Simulation summary

Within r²SCAN, Hg₂SnTl₂Te₄ (#12) is found to have a cell volume per atom of 33.8 Å³ per atom.

Within PET-OMAD-S (machine-learned potential), ordered Ga₀.₂Al₀.₈N (#87) ([001] axis strained uniaxially by +0.5%) is found to have a strain energy per atom of 0.228 meV/atom and a longitudinal stress in uniaxial tension (+) or compression (−) of 1.631 GPa.

Within vdW-DF, GaLuCaSi (#38) is found to have a theoretical band gap of 0.00 eV.

Within PBEsol, Ga5P4Sb (I-4m2) is found to have a cell volume per atom of 21.6 Å³ per atom.

Ta4AsP3 (Cm) was studied in r²SCAN, where its highest Γ-point phonon frequency of the simulation cell equals 405.4 1/cm.

Mg3ZnZr4Bi4 (I4mm) was studied in r²SCAN, where its cell volume per atom equals 24.1 Å³ per atom.

GaAl₃SiO₈ (#8) was studied in r2SCAN+D3(BJ)-ATM (remark: doubtful: it includes the strain energy of another functional's geometry), where its formation enthalpy equals -2.97 eV per atom.

Within r²SCAN, VCo (Pm-3m) is found to have a DOS near E_F (about ±0.2 eV) of 0.503 states/eV per atom, an average Fermi velocity of 3.117 10⁵ m/s, a spin polarization near the Fermi level of 68.29 % and a largest local spin magnetic moment μ_spin of 1.551 μB.

CaAg2SiSe2S2 (C2) was studied in LDA, where its cell volume per atom equals 21.2 Å³ per atom.

Within LDA, Al₂TeSe₄ (#87) (+2% biaxial (001) strain at constant perpendicular cell length) is found to have a strain energy per atom of 2.772 meV/atom and an average in-plane normal stress (+ tensile, − compressive) of 0.975 GPa.

Within r2SCAN-L, A15 RhNb₃ (+1.5% biaxial (001) strain at constant perpendicular cell length) is found to have a DOS near E_F (about ±0.2 eV) of 0.742 states/eV per atom, a strain energy per atom of 10.99 meV/atom and an average in-plane normal stress (+ tensile, − compressive) of 6.913 GPa.

Within r²SCAN, Sn2Ge2SSe3 (R3m) is found to have a cell volume per atom of 25.4 Å³ per atom.

Within PET-OMat-S (machine-learned potential), IrCuS₂ (#11) is found to have a bulk modulus of 96 GPa.

SnCuLa₃Se₇ (#173) ([112̄0] axis strained uniaxially by -3%) was studied in r2SCAN+rVV10, where its theoretical band gap equals 1.47 eV.

NiAs-type cobalt monosulfide (#194) was studied in r²SCAN, where its DOS near E_F (about ±0.2 eV) equals 0.557 states/eV per atom and its average Fermi velocity equals 3.798 10⁵ m/s.

Within PBEsol, LaRuNiP2 (I-4m2) is found to have a bulk resistivity × MFP, basal plane of 13.87 10⁻¹⁶ Ω m², a c-axis resistivity–mean free path product of 18.94 10⁻¹⁶ Ω m², a Hill-averaged Poisson ratio of 0.323, a speed of sound (longitudinal, polycrystalline) of 5.103 km/s, a transverse wave speed c_T in a polycrystalline solid of 2.612 km/s and a Debye temperature from elastic wave velocities of 342.3 K.